First-principles data

compound, symmetry, theory, E_f [eV/atom], lab value
cubic quadruple perovskite SrMn7O12, -, r²SCAN, -2.23, -
Tl3AsSe3, R3m, r²SCAN+rVV10, -0.37, -
SrNb2O4, Pbcm, r²SCANh, -2.91, -
Sb8S3, R-3m, r²SCAN+rVV10, -0.09, -
ScZrOs2, Fm-3m, r²SCAN, -0.55, -
La3AlC3, Pmma, r²SCAN+D4, -0.37, -
ScZr3Sb2, P4/nmm, r²SCAN, -0.79, -
Cu8Hg3WSi4Te8Se8, P1, r²SCANh, -0.18, -
Ru4Al3B2, P4/mmm, r²SCAN, -0.64, -
Cd8Zn3RhTe12, P1, r²SCAN+rVV10, -0.43, -
SrIn2As2, P63/mmc, r²SCAN, -0.81, -
Na3AlTe3, P21/c, r²SCAN+rVV10, -0.96, -
NaYS4, P4/nbm, r²SCAN+rVV10, -1.41, -
Zr3SnO8, P1, r²SCAN, -3.24, -
half-Heusler YNiSb, -, r²SCAN+rVV10, -1.00, -
Pr2O2Te, I4/mmm, r²SCAN, -3.13, -
LiSmSe2, I41/amd, r²SCAN+rVV10, -1.93, -
Cd2Sn2AsP3, C2, r²SCAN, -0.18, -
LaAu4Zn2, I4/mmm, r²SCAN, -0.57, -
Cu2GaAlO4, P2/m, r²SCAN, -1.89, -
LuPdGa2, Cmcm, r²SCAN+rVV10, -0.83, -
CuIn2AsTe2, I-4m2, HSE06, -0.40, -
La4Te3S, R-3m, r²SCAN, -1.97, -
antifluorite Mg2Ge, Fm-3m, r²SCAN, -0.36, "formation enthalpy -27.53 kcal/mol, or -0.3979 eV/atom (298 K)"